Calculated properties

amorphous MoO3 with 4.1 OH per nm² (a model of molybdenum's native oxide), reaction Ru(EtCp)(dmpd) → RuC14H20* (in which its Ru-C bond parts; Ru(EtCp)(dmpd) = (2,4-dimethylpentadienyl)(ethylcyclopentadienyl)ruthenium), 1.46 nm² cell; r2SCAN+rVV10 (remark: not checked against measurements; one patch of a glass that a learned potential made; the path was followed in a higher electronic state); reaction energy from the separated reactants to the adsorbed products -1.83 eV
bare (110) face of tungsten, reaction [C4H7O]* + Mo(cht)(CO)3 → [C4H7O]Mo(cht)(CO)2* + CO (Mo(cht)(CO)3 = tricarbonyl(cycloheptatriene)molybdenum) at a full inhibitor layer of butanal (bound by butanal → C4H7O* + ½ H2; 4.0 per nm²), less one molecule per cell,, 1.48 nm² periodic slab model; rev-vdW-DF2//r2SCAN+rVV10 (remark: not checked against measurements; a spectator ligand has slipped on or left its metal); reaction energy from the separated reactants to the adsorbed products -0.97 eV
non-crystalline SiO₂ with 4.1 surface OH groups per square nanometer, reaction O-H* + RuCpEt(CO)2 → O-RuEt(CO)2* + CpH (RuCpEt(CO)2 = dicarbonyl(cyclopentadienyl)(ethyl)ruthenium) at a full inhibitor layer of bis(dimethylamino)dimethylsilane (bound by SiMe2(NMe2)2 + H* → SiC4H12N* + C2H7N; 2.1 per nm²), 1.45 nm² periodic slab model; rev-vdW-DF2//r2SCAN+rVV10 (remark: not checked against measurements; one patch of a glass that a learned potential made; the slab has a lower form); reaction energy from the separated reactants to the adsorbed products 1.67 eV
bare (110) face of molybdenum, reaction C4H10N* → C4H9* + HN* at a full inhibitor layer of butylamine (bound by BuNH2 → C4H10N* + ½ H2; 5.9 per nm²), 1.54 nm² periodic slab model; optB88-vdW//r2SCAN+rVV10 (remark: r2SCAN+rVV10 missed its lab check on layers' densities and losses; the products may lie far above their lowest places); ΔE_rxn (adsorbed products) -0.30 eV